When the reaction Si2Cl6(g) → SiCl3* + SiCl3* (dissociative adsorption; the two halves go to the two atoms of one dimer) at whichever two nearby dimer atoms give the lowest path (bare Si and bare Si) on clean Si(001)-(2×1) surface (lateral cell area of 2.36 nm²) is calculated with RPBE//r2SCAN+rVV10 (remark: not checked against measurements), the energy of the product relative to the separated reactants is -1.37 eV.

When the reaction (Cp)* → cyclo[CCHCHCHCH]* + H* on Si-terminated CoSi2(111) precovered with 2.0 Co(Cp) per nm² (1.49 nm² cell) is calculated with rev-vdW-DF2 (remark: not checked against measurements), the ΔE_rxn (species adsorbed separately) is -0.23 eV.

When the reaction MoCp(CO)3* → Mo(CO)3* + (Cp)* on Mo(110) is calculated with rev-vdW-DF2 (remark: this method puts whole depositions too far uphill), the ΔE_rxn (species adsorbed separately) is 0.39 eV.

When the reaction O-H* + butanal → O-(butanal·H)* on methylated a-SiO₂ slab modeling SiOCH, bearing 2.8 Si-CH₃ groups and 1.4 OH groups per nm² (slab cell with a surface area of 1.45 nm²) is calculated with optB88-vdW//r2SCAN+rVV10 (remark: not checked against measurements; one patch of a glass that a learned potential made; the slab may have a lower form), the reaction energy to the adsorbed products, relative to the separated reactants is -0.87 eV.

When the reaction Ru(cod)(CO)3* → Ru(cyclo[CCH2CH2CHCHCH2CH2CH])(CO)3* + H* on Ru(0001) (cod: 1,5-cyclooctadiene) is calculated with rev-vdW-DF2 (remark: this method puts whole depositions too far uphill; a ligand is bound by another atom than usual), the ΔE_rxn (species adsorbed separately) is -0.36 eV.

We ran RPBE//rev-vdW-DF2 on the reaction Rh(hfac)(CO)2* → Rh(hfac)(CO)* + CO* on Rh(111) (hfac: hexafluoroacetylacetonate) (remark: this method puts whole depositions too far uphill) and found that its ΔE_rxn (species adsorbed separately) is -0.15 eV.

When the etch step F2(g) → F (on a further H) + F (on a further N), with the surface's N-H parted, which frees HF (the first reaction of F2 near the Si-N back bond of (*N)SiF3; once the site has reacted with 2 HF) on F/NH-terminated a-Si₃N₄ (4.3 F/nm², 4.3 NH/nm²) (at a site with one Si that starts bonded to F at 1.57, F at 1.58, F at 1.58 and N at 1.67 Å, 1.16 nm² cell) is calculated with HSE06-D3(BJ)//r2SCAN+rVV10 (remark: not checked against measurements; its edge-sharing tetrahedra may be unusually reactive; one patch of a glass that a learned potential made; one site of one small amorphous model; the surface is metastable, as it has a lower form), the E(product) − E(separated reactants) is -1.35 eV.

When the reaction CH3CHCH2* → CH3CHCH* + H* on Mo/Si-terminated tetragonal MoSi2(110) is calculated with optB88-vdW//rev-vdW-DF2 (remark: not checked against measurements), the ΔE_rxn (species adsorbed separately) is 0.16 eV.

When *SiClF → *SiF + *Cl on C54-TiSi₂(111) (Si-terminated) is calculated with optB88-vdW//rev-vdW-DF2 (remark: not checked against measurements), the ΔE_rxn (species adsorbed separately) is 0.33 eV.

We ran r2SCAN+rVV10//rev-vdW-DF2 on Mo(NH)(PF₃)₂* dissociation to Mo(PF₃)₂* + NH* on β-Mo₂N(001) (Mo/N termination) (remark: this method puts whole depositions too far uphill) and found that its ΔE_rxn (species adsorbed separately) is 0.01 eV.

When the reaction PF3* → PF2* + F* on Si-terminated NiSi2(111) is calculated with RPBE//rev-vdW-DF2 (remark: not checked against measurements), the ΔE_rxn (species adsorbed separately) is -0.94 eV.

We ran optB88-vdW//rev-vdW-DF2 on Al(CH₃)ClI(a) → Al(CH₃)Cl(a) + I(a) on the Al-terminated (110) face of Al₃Ta (remark: this method puts whole depositions too far uphill) and found that its ΔE_rxn (species adsorbed separately) is 0.30 eV.

When SiClN(C(CH₃)(NCH₃))(CH₃)* → Me-amd* + SiCl* on Si-terminated RhSi(011) (MnP-type, b < a < c) (Me-amd: N,N'-dimethylacetamidinate) is calculated with r2SCAN+rVV10//rev-vdW-DF2 (remark: not checked against measurements), the ΔE_rxn (species adsorbed separately) is 0.53 eV.

When CHNH₂* → CHNH* + H* on Al/Co-terminated CoAl(110) is calculated with rev-vdW-DF2 (remark: not checked against measurements), the ΔE_rxn (species adsorbed separately) is -0.98 eV.

We ran HSE06-D3(BJ)//r2SCAN+rVV10 on the reaction CH3* + H* → CH4(g) (recombinative desorption) at two top atoms that surface each other across a trough (Ga-CH3 and N-H) on otherwise clean GaN(10-10) (1.32 nm² cell) (remark: not checked against measurements) and found that its energy of reaction to the separated products is 1.18 eV, its ΔE_rxn (adsorbed products, before desorption) is 0.88 eV and its desorption energy of the gaseous product is 0.30 eV.

We ran rev-vdW-DF2 on the surface reaction H₂* + I* → HI* + H* on the Al/Sc-terminated Al₃Sc(111) surface (remark: not checked against measurements) and found that its ΔE_rxn (species adsorbed separately) is 1.25 eV.